Computed values

1. TaTiO4 (Cmmm): DFT-PBE density 7.112 g/cm³, average nearest-neighbor distance ⟨dNN⟩ 2.012 Å, a 6.663 Å, lattice parameter b 6.797 Å, length of lattice vector c 3.019 Å, ⟨d⟩ from the Ta site to its 6 NNs 2.019 Å